Computed values

We ran r2SCAN on a sheet of ordered AlSe0.5S0.5 and found that its hole effective mass (harmonic mean over directions) is 2.526 m₀.